DFT results

## magnesium zinc oxide MgZnO2 (P-6m2), +2.4% uniaxial deformation along [1-100]
DFT-LDA results
strain-induced change in total energy: 1.961 meV atom⁻¹
longitudinal stress in uniaxial tension (+) or compression (−): 2.561 GPa

## cristobalite-type AlPO4 (I-4), -3% biaxial strain parallel to (001), zero out-of-plane strain
MS-PBEl results
strain-induced change in total energy: 5.330 meV atom⁻¹
average in-plane stress (tensile positive): -1.361 GPa

## beryllium zinc sulfide BeZn3S4 (P-43m), -0.8% uniaxial deformation along [001]
PET-OMat-S (machine-learned potential) results
strain-induced change in total energy: 0.220 meV atom⁻¹
longitudinal stress in uniaxial tension (+) or compression (−): -0.511 GPa

## InGa3As2Sb2 (R3m), +3% biaxial strain parallel to (11-20), zero out-of-plane strain
PET-OMat-S (machine-learned potential) results
strain-induced change in total energy: 16.63 meV atom⁻¹
average in-plane stress (tensile positive): 2.923 GPa

## Sc3AsS2Se4 (Cm), +1.5% uniaxial deformation along [010]
MACE-MPA-0+D3(BJ) (machine-learned potential) results
strain-induced change in total energy: 1.411 meV atom⁻¹
longitudinal stress in uniaxial tension (+) or compression (−): 1.376 GPa

## intermetallic Ti4RuPd (P4/mmm), ε_biax = -3% in the (001) plane
DFT (PBEsol) results
strain-induced change in total energy: 22.03 meV atom⁻¹
average in-plane stress (tensile positive): -7.061 GPa

## stannite Cu2HgSiTe4, ε_biax = +2% in the (110) plane
DFT (PBEsol) results
strain-induced change in total energy: 6.411 meV atom⁻¹
average in-plane stress (tensile positive): 1.868 GPa

## cubic TaC, +3% uniaxial deformation along [111]
DFT (PBEsol) results
remark: doubtful
strain-induced change in total energy: 13.06 meV atom⁻¹

## zircon-type HfSiO4, uniaxial ε_[001] = +1.5%, ε⊥ = 0
SCAN+rVV10 results
strain-induced change in total energy: 3.346 meV atom⁻¹
longitudinal stress in uniaxial tension (+) or compression (−): 7.183 GPa

## Al6PAs2Sb3 (P3m1), +1.5% biaxial strain in the (0001) plane
SCAN+rVV10 results
strain-induced change in total energy: 5.075 meV atom⁻¹
average in-plane stress (tensile positive): 2.116 GPa

## Y3Au2Ga (P4/mmm), +1.5% uniaxial strain along [100]
MACE-MPA-0 (machine-learned potential) results
strain-induced change in total energy: 1.202 meV atom⁻¹
longitudinal stress in uniaxial tension (+) or compression (−): 1.079 GPa

## YScGaN3 (P3m1), +1.5% uniaxial strain along [1-100]
r2SCAN meta-GGA results
strain-induced change in total energy: 1.262 meV atom⁻¹
longitudinal stress in uniaxial tension (+) or compression (−): 2.240 GPa